Simulation summary

rhombohedral B4C (R-3m), neutral B vacancy (next to 6 B), 30-atom cell, C-rich
functional: DFT-PBEsol
formation energy E_f: 5.02 eV

HfPbNP (R3m)
functional: PBE+D3(BJ)
N(E) within ~0.2 eV of E_F: 0.296 states/eV per atom
average Fermi velocity: 4.251 10⁵ m/s

Ni3Pt3Fe2 (P4mm), Au substitutional on Ni (next to 4 Fe, 6 Ni and 2 Pt), 16.7% Au-doped
functional: LDA (VWN)
N(E) within ~0.4 eV of E_F: 1.049 states/eV per atom
spin polarization P close to the Fermi level: -48.23 %
total magnetization of the cell: 17.41 μ_B
highest spin moment of any atom: 2.978 μ_B

BiSb5Te9 (Cm), isolated sheet, 2L
functional: r2SCAN+D3(BJ)
ionization energy: 4.93 eV

2H-SiC (P63mc), (11-20) surface, 7.7 Å film, hydrogen-capped
functional: DFT-PBEsol
ionization energy: 5.15 eV

Ga3Sb2P(010) (Imm2), 6.2 Å thin film
functional: DFT-PBE
remark: doubtful: it includes the strain energy of another functional's geometry
specific surface energy: 0.52 J/m²

ZnMgO2 (Pmmn), F substitutional on O (next to 2 Mg and 4 Zn), -2% (010) epitaxial strain, dopant fraction 1/16
functional: SevenNet-l3i5+D3(BJ) (machine-learned potential)
substitution energy: 0.99 eV

wurtzite AlAs (P63mc), (10-10) surface, 14.0 Å film
functional: DFT-PBE
average nearest-neighbor distance ⟨d_NN⟩: 2.453 Å
film thickness t from the outermost nuclear positions: 12.19 Å
smallest interatomic separation: 2.377 Å

Sr2ZnWO6 (strontium zinc tungstate) (P2_1/c), (010) surface, 5.6 Å thin film
functional: DFT-PBEsol
average nearest-neighbor distance ⟨d_NN⟩: 1.935 Å
film thickness t from the outermost nuclear positions: 4.834 Å
smallest interatomic separation: 1.785 Å

Sc2SeTe2 (R-3m)
functional: LDA (VWN)
N(E) within ~0.2 eV of E_F: 0.134 states/eV per atom

NiAg2Al3 (P4/mmm), (110) surface, 4.2 Å film
functional: DFT (LDA)
remark: doubtful: it includes the strain energy of another functional's geometry
specific surface energy: 1.45 J/m²

Zr2HfSe6 (P-3m1), neutral Hf vacancy, 36-atom cell, μ_i = μ_i(pure element)
functional: DFT-PBE
remark: doubtful: it includes the strain energy of another functional's geometry
formation energy E_f: 6.75 eV

Ga2NP (P3m1)
functional: RPBE
N(E) within ~0.2 eV of E_F: 0.075 states/eV per atom

Ge2SSe (P2_1/m)
functional: rev-vdW-DF2
harmonic average of the effective mass of holes over crystal directions: 0.476 mₑ

WMoTeS3, sheet
functional: SevenNet-l3i5 (machine-learned potential)
ΔH_f: -0.66 eV per atom

SbGaSe2Te, sheet
functional: DFT-PBEsol
remark: doubtful
ionization energy: 4.42 eV

ZrHf3O8 (Amm2), Sc substitutional on Hf (site 1 of 2), site fraction 1/6
functional: DFT-PBE
remark: doubtful: the moment doesn't fit the electron count, so bands are partly filled on this k-mesh
total magnetization of the cell: 0.878 μ_B
highest spin moment of any atom: 0.081 μ_B

GeSb2Se4 (R3m), isolated sheet, 2L
functional: DFT (LDA)
remark: doubtful
electron work function: 4.80 eV

Ti2HfCN2 (P-3m1)
functional: rSCAN
N(E) within ~0.4 eV of E_F: 0.316 states/eV per atom

AlNaSi, slab model of the (100) surface, approx. thickness 8 Å, Tl instead of the outermost Al
functional: r2SCAN+D3(BJ)
remark: doubtful
N(E) within ~0.2 eV of E_F: 0.329 states/eV per atom

CuPt-ordered Ga2AsSb(11-20) (R3m), 4.2 Å thin film
functional: DFT (LDA)
remark: doubtful: it includes the strain energy of another functional's geometry
specific surface energy: 0.56 J/m²

NbTaTiC3 (Pm), neutral C vacancy (site 3 of 6), 24-atom cell, μ_i = μ_i(pure element)
functional: DFT-r2SCAN
remark: doubtful: it includes the strain energy of another functional's geometry
formation energy E_f: 0.77 eV

BiCu(10-10) (P6_3/mmc), 7.5 Å thin film
functional: DFT-PBEsol
electron work function: 3.93 eV

CdMgSSe (P3m1), neutral Se-on-S antisite defect, 36 atoms per supercell
functional: DFT-HSE06
computed width of the largest electronic gap close to E_F: 2.494 eV
computed electronic gap between occupied and empty levels: 2.494 eV